Compound & Space group & Case & Theory & Remark & Result \\
\hline
RuIr & P4/mmm & (110) surface, 5.7 Å film & DFT-PBEsol & - & density of states within about 0.2 eV of the Fermi level 1.403 states/eV per atom \\
Ag & - & - & PBE+D3 & - & density of states within about 0.2 eV of the Fermi level 0.262 states/eV per atom; mean Fermi velocity 14.26 10⁵ m/s \\
L12 NiFe$_{3}$ & - & - & revPBE & - & density of states within about 0.2 eV of the Fermi level 1.315 states/eV per atom; spin polarisation near the Fermi level 9.26 %; largest spin moment on one atom 1.989 μB \\
ordered Sn$_{0.5}$Ge$_{0.5}$(0001) slab & P$\bar{6}$m2, No. 187 & 21.6 Å film, hydrogen-capped & DFT-PBEsol & - & density of states within about 0.2 eV of the Fermi level 0.034 states/eV per atom \\
CoNiSi2 & P21 & (100) surface, 13.4 Å film & DFT-PBE & - & density of states within about 0.2 eV of the Fermi level 0.365 states/eV per atom \\
BiIn & - & (100)-oriented film, about 12 Å thick, with As for the outermost Bi & WC & doubtful & density of states within about 0.2 eV of the Fermi level 0.299 states/eV per atom \\
β-MoB2 & R-3m & (11-20) surface, 9.1 Å film & DFT-PBE & - & density of states within about 0.2 eV of the Fermi level 0.443 states/eV per atom \\
WSi2 & - & (001) film, about 12 Å thick, with As for the outermost Si & DFT-PBE & - & density of states within about 0.2 eV of the Fermi level 0.689 states/eV per atom \\